## gas-phase reaction Sn(NEt2)2 → Sn(NHEt)(NEt2) + C2H4
ωB97M(2)//PBE0-D3(BJ) results
remark: not checked against measurements
reaction enthalpy at 298 K: 63.0 kJ/mol

## cyclo-CH(SiCl)CHCHCHCH adsorbed on the Ni/Si-terminated NiSi(111) surface
rev-vdW-DF2 results
net Bader charge on the adsorbate: -1.72 e
work function change on adsorption (one adsorbate per 1.16 nm²): -0.31 eV
highest harmonic wavenumber of the adsorbate: 3008 cm-1

## ionizing electron–SiH2(PH3) collision producing SiH2 + PH3⁺ + 2e in the gas phase
ωB97M-V//ωB97X-D3(BJ) results
remark: not checked against measurements
thermochemical threshold energy at 0 K: 10.77 eV

## Al3Li (Pm-3m), migration of a lattice Al atom into a neighboring V_Al site, 2.83 Å jump with fractional vector 0, 0.5, 0.5
DFT-r2SCAN results
remark: not checked against measurements
energy barrier: 0.74 eV

## wurtzite Al0.75Sc0.25N with La on 8.33% of the cation sites, (0001) film at +2% biaxial strain, one quasi-random Al32Sc12La4N48 cell, uniform polarization reversal through the layered hexagonal structure
HSE06 on r2SCAN+rVV10 geometries results
calculated band gap (at the transition state): 2.51 eV

## interstitial H at the coincidence interface of Pnma NiSi(010) with two sheets of graphene, one solute atom per 1.13 nm², matched at 4:21 surface cells, rotated by 12.6°, graphene strained by 2.4% and 1%
r2SCAN+rVV10 results
remark: not checked against measurements; an idealized interface, with no sites tried inside the graphene
free-surface segregation energy from an interstitial site in bulk NiSi (negative if bound) (solute on the NiSi fracture surface): -1.65 eV

## CH2CHCH2 adsorbed on IrSi(011) with Si termination (axes b < a < c), 1.57 nm² cell
rev-vdW-DF2 results
remark: at best metastable in rev-vdW-DF2; a forced packing, past saturation
work function (8.3 per nm²): 4.27 eV
mean Bader charge per adsorbate (8.3 per nm²): -0.46 e

## isolated Cu⁰–Ru⁰ atom pair, lowest electronic state found, relative to the separate atoms
scalar-relativistic Hartree-Fock results
remark: not checked against measurements
interaction energy (1.3 Å apart): 34.04 eV
interaction energy (1.4 Å apart): 23.10 eV
interaction energy (1.5 Å apart): 15.41 eV
interaction energy (1.6 Å apart): 10.29 eV
interaction energy (1.8 Å apart): 4.572 eV
interaction energy (2 Å apart): 1.872 eV

## SiO2 on 4H-SiC(11-20), Si atom (bonded to 1 O at 1.67 Å and 3 C at 1.81 to 1.92 Å; 1.8 Å from the defect's centre; 0.8 Å into the 4H-SiC from the interface) at a C dangling bond (backed by three Si) (charge -1; 0.8 Å into the 4H-SiC from the interface) in a stack
HSE06 ΔSCF results
remark: atoms' shifts narrowly missed their lab check; one small model of the interface; the frozen core made Si's shifts 12% too large in test molecules
core-level Si 2p binding-energy shift (relative to the same atom without the defect): -1.03 eV

## a-InZnO (In:Zn = 1:3), O atom (bonded to 4 Zn; 2.90 Å from the defect) at interstitial H (charge -1; as H on metal; nearest metals Zn at 1.7 Å, Zn at 1.7 Å, In at 2.6 Å, Zn at 2.8 Å and Zn at 3.0 Å)
DFT-r2SCAN results
remark: such values missed their lab check; a learned potential made the glass; usually not the lowest form at this charge; includes a lasting rearrangement of the glass
quadrupole coupling C_Q of ¹⁷O: 1.32 MHz
field-gradient asymmetry η: 0.38

## gas-phase reaction TiCl3I → TiCl3 + I
r2SCAN-D4//PBE0-D3(BJ) results
bond dissociation enthalpy at 298 K: 256.1 kJ/mol

## 5-layer stack of WSe2 in AbA CaC BcB CbC BcB stacking, sites lettered from the bottom, anions in capitals
rev-vdW-DF2 results
remark: not checked against measurements
valence band maximum relative to the vacuum above: -5.059 eV
conduction band minimum relative to the vacuum above: -4.036 eV

## V_O with 2 added F near the a-Al2O3/a-InGaZnO4 interface, 0.7 Å into the amorphous InGaZnO4 from interface 2
TASK results
remark: one site in one model; shallow levels aren't counted
stable charge with the Fermi level at the VBM of amorphous InGaZnO4: 2 e
stable charge with the Fermi level at the CBM of amorphous InGaZnO4: 0.00 e

## the reaction CH3CH2CH3* → CH3CH2CH2* + H* on Ir(111)
harmonic transition-state theory on RPBE//rev-vdW-DF2 results
remark: the reactant is unbound in this method, so this means little
log10 of the forward rate constant in s⁻¹ (200 °C): 3.8
log10 of the forward rate constant in s⁻¹ (300 °C): 5.3
log10 of the forward rate constant in s⁻¹ (400 °C): 6.3

## clean Si(001)-2×1, with one Sn atom just under the site, reaction GeH4(g) → GeH3* + H* (dissociative adsorption) at the two atoms of one dimer (bare Si and bare Si), 2.36 nm² cell
transition-state theory on r2SCAN+rVV10 results
remark: this method missed its lab check on barriers
log10 of the rate constant of crossing the barrier in s⁻¹ (from the adsorbed state, 800 °C): 10.9
log10 of the rate constant of crossing the barrier in s⁻¹ (from the adsorbed state, 1000 °C): 11.1

## gas-phase reaction ZrCp2Cl2 → ZrCpCl2 + Cp
a collision-limit estimate on PBE0-D3(BJ) results
remark: not checked against measurements
log10 of an upper bound on the high-pressure rate constant in s⁻¹ (200 °C): -18.6
log10 of an upper bound on the high-pressure rate constant in s⁻¹ (300 °C): -11.8
log10 of an upper bound on the high-pressure rate constant in s⁻¹ (400 °C): -7.0

## single Cr atom on freestanding 1T-SnS2 monolayer with one S vacancy in the top S layer
HSE06+rVV10 on r2SCAN+rVV10 geometries results
remark: not checked against measurements; a trap on the path costs more to leave; from below, a trap on the path costs more to leave
barrier to pass through the sheet from where it lands (from above): 1.25 eV
barrier to pass through the sheet from where it lands (from below): 1.68 eV

## Re (single atom) / pristine free-standing graphene
HSE06+rVV10 on r2SCAN+rVV10 geometries results
remark: not checked against measurements; assumes that the spin changes freely
barrier to pass through the sheet from where it lands: 6.29 eV

## thermally driven ALD of WSi2 on Si-terminated tetragonal-phase WSi2(112) with W((CH3)3CN)2(N(CH3)2)2 in the first half-cycle and SiH2Cl2 in the second, doses: 10 Pa for 2 s then 100 Pa for 10 s, with 5 s purges
a mean-field microkinetic model on optB88-vdW//rev-vdW-DF2 (worse than guessing on published processes) results
remark: this model missed its lab check; growth from the precursor alone may be false; the model has no sink for the precursor's carbon, so any that stays limits growth; saturation is unsure, as dense layers rebuild the surface; no growth of WSi2, with solid Si3N4 favoured; that may be false, as this functional puts deposition too far uphill; not yet steady
net Si growth per cycle (300 °C): 0.00 atoms/nm²
net W growth per cycle (300 °C): 0.0087 atoms/nm²
net Si growth per cycle (400 °C): 0.00 atoms/nm²
net W growth per cycle (400 °C): 0.00 atoms/nm²

## outward hopping of O at the Si termination of TaSi2(10-12), 1.0 O atoms/nm², from its most stable site 2.15 to 4.3 Å deep to that up to 2.15 Å deep
RPBE + harmonic transition-state theory on rescaled rev-vdW-DF2 geometries and vibrations results
remark: not checked against measurements
log10 of the rate constant in s⁻¹ (200 °C): 12.2
log10 of the rate constant in s⁻¹ (300 °C): 12.3
log10 of the rate constant in s⁻¹ (400 °C): 12.4

## CH3NHC* → CH3NC* + H* on Mo(110)
rev-vdW-DF2 results
remark: this method missed its lab check
activation barrier from the adsorbed reactant: 1.02 eV

## amorphous Si3N4 surface with 4.3 NH2 nm⁻² and 4.3 NH nm⁻², HfCl4 adsorbed on a full inhibitor layer of butanoic acid (bound by nPrCOOH + NH2* → C4H7O2* + NH3; 4.3 per nm²), 1.16 nm² cell
r2SCAN+rVV10 results
remark: one patch of a glass that a learned potential made; the slab has a lower form
shortest distance from the molecule's Cl to the surface's H: 2.43 Å
shortest distance from the molecule's Hf to the surface's N: 2.40 Å
shortest distance from the molecule's Hf to an inhibitor's O: 2.19 Å
height of the precursor's Hf above the undisturbed layer's top heavy atom: -2.8 Å
net Bader charge of the adsorbed molecule: -0.09 e

## missing oxygen atom in amorphous Ga-Zn oxide with an Ga-to-Zn atomic ratio of 1:2, 156-atom sample no. 2
DD-PBE0 results
remark: a learned potential made the glass; not checked against measurements; corrected for the glass's own relaxation
transition level below conduction band (+2/0, between each charge's most stable site): 0.30 eV

## gaseous IrO2, name: iridium dioxide
CCSD(T)//ωB97X-D3(BJ) results
remark: not checked against measurements
vertical ionization energy: 10.59 eV
adiabatic ionization energy: 10.35 eV
vertical electron affinity: 3.48 eV
adiabatic electron affinity: 3.59 eV
anion vertical detachment energy: 3.57 eV